Computed values

| Formula | Symmetry | Case | Method | Remark | Result |
|---|---|---|---|---|---|
| non-crystalline In–Ga–Zn oxide with [In]:[Ga]:[Zn] = 3:1:2 | - | O atom (bonded to 1 Ga and 2 Zn; to 2 Ga and 1 Zn without the defect; 2.90 Å from the defect) at an O vacancy holding one H (charge +1; as H on metal; the missing O was bonded to 1 In, 1 Ga and 2 Zn; nearest metals Ga at 1.7 Å, In at 2.2 Å, Zn at 2.9 Å, Zn at 3.0 Å and Zn at 3.0 Å) | HSE06 on r2SCAN geometries | such values missed their lab check; a learned potential made the glass; includes a lasting rearrangement of the glass | quadrupole coupling C_Q of ¹⁷O 4.92 MHz |
| the aqueous equilibrium [YF(H2O)7]²⁺ ⇌ [YF(OH)(H2O)6]⁺ + H⁺ | - | - | LC-ωPBE-D3(BJ)/SMD//B3LYP-D4 with no outer waters and a literature proton hydration energy | the same calculation in ωB97M-V/SMD missed its lab check; the method's mean absolute error on like measurements is 4.1 log units | pKa at 25 °C 12.0 |
| dissociative electron attachment to gas-phase SnF(NH2) yielding F⁻ and Sn(NH2) | - | - | B2GP-PLYP-D3(BJ)//ωB97X-D3(BJ) | not checked against measurements | thermochemical threshold energy at 0 K 1.86 eV |
| TiSi2 | Fddd | vacancy-mediated migration of magnesium, Si-site substitutional–vacancy pair, vacancy also on the Si site, a shortest and c longest axis | PBEsol on r2SCAN geometries | not checked against measurements; activation energies built on it missed their lab check | migration barrier (in all three dimensions) 1.15 eV; top of the highest hop in which the guest moves (above the lowest guest-vacancy pair) 0.26 eV |
| α-cristobalite SiO2(101) with 4.9 single silanols per nm² | - | O atom (in ClH2OSi; bonded to H and Si; accepting an H bond from O, donating an H bond to O) of the adsorbed product of the step O-SiHCl2* + H2O → O-SiHCl(OH)* + HCl (earlier: SiHCl3 binds at O-H and loses Cl as HCl), coverage 0.61 per nm² | PBEsol ΔSCF on r2SCAN+rVV10 geometries | not checked against measurements; the product may have lower forms | core-level O 1s binding-energy shift (relative to O bonded to 2 H in gaseous H2O) -1.46 eV |
| clean NiAl(110) | - | tetrakis(dimethylamido)hafnium adsorbed on a full inhibitor layer of aniline (bound by aniline → C6H6N* + ½ H2; 4.3 per nm²), 0.92 nm² periodic slab model | optB88-vdW//r2SCAN+rVV10 | not checked against measurements | molecular adsorption energy (negative if bound) -1.01 eV |
| GaAs | F-43m | ordered alloy with zinc at a site fraction x = 1/8 on the gallium sublattice, neutral Ga7ZnAs8 supercell, space group F-43m, (111)[11-2] shear, all other stress components relaxed | RPBE | - | true shear stress (at 1.4% shear strain) 0.34 GPa; true shear stress (at 3.5% shear strain) 0.83 GPa; true shear stress (at 7% shear strain) 1.63 GPa; true shear stress (at 10.5% shear strain) 2.39 GPa; true shear stress (at 14% shear strain) 3.06 GPa; true shear stress (at 17.5% shear strain) 3.63 GPa |
| free-standing HfO2 slab (parent phase: monoclinic P21/c, orientation: (-111), cation layers: 6) | - | 2 Hf of the second cation layer replaced by Nd, with 1 O vacancy, per 44 Å² cell, no adsorbates | LDA on r2SCAN+rVV10 geometries | not checked against measurements | solution energy (taking up hexagonal Nd2O3 and giving off monoclinic HfO2) 0.437 eV per Nd; change on doping in the vacuum-level step (face near the dopants minus far face) 0.06 eV |